First-principles data

intermetallic Hf₂RuNiBi₂ [I4̄2d, #122] by LC-ωPBE -> lowest zone-centre optic mode frequency (negative when imaginary) 76.84 cm⁻¹